Computed values

Within transition-state theory on r2SCAN+rVV10, the reaction Hf(MeCp)2Me2 → C14H19Hf* + H* (by C-H scission; Hf(MeCp)2Me2 = dimethylbis(methylcyclopentadienyl)hafnium) at a full inhibitor layer of aniline (bound by aniline → C6H6N* + ½ H2; 1.9 per nm²) on bare Ru(0001) surface (1.57 nm² supercell, gas pressure 10 Pa) (remark: not checked against measurements; assumes that the H is carried off; with estimated vibrations) is found to have a log₁₀ of the net reaction rate per surface site (s⁻¹) at 150 °C, side reactions ignored of 4.1, a log₁₀ of the net reaction rate per surface site (s⁻¹) at 250 °C, side reactions ignored of 4.1 and a log₁₀ of the net reaction rate per surface site (s⁻¹) at 350 °C, side reactions ignored of 4.0.
Within transition-state theory on rev-vdW-DF2//r2SCAN+rVV10, the reaction O-H* + Mo(NtBu)2(NMe2)2 → O-Mo(NtBu)(NHtBu)(NMe2)2* (Mo(NtBu)2(NMe2)2 = bis(tert-butylimido)bis(dimethylamido)molybdenum) on wurtzite-structure (B4) CoO(0001) with 5.7 bridging OH per nm², standing in for the native oxide of cobalt (1.40 nm² supercell, gas pressure 10 Pa) (remark: this method missed its lab check on sticking probabilities; the product can fall back, so it assumes a further step that takes 1 s; this method nearly closes the oxide's gap; with estimated vibrations) is found to have a log₁₀ of the net reaction rate per surface site (s⁻¹) at 150 °C, side reactions ignored of 1.9, a log₁₀ of the net reaction rate per surface site (s⁻¹) at 250 °C, side reactions ignored of -2.2, a log₁₀ of the net reaction rate per surface site (s⁻¹) at 350 °C, side reactions ignored of -5.0 and a log₁₀ of the net reaction rate per surface site (s⁻¹) at 450 °C, side reactions ignored of -7.0.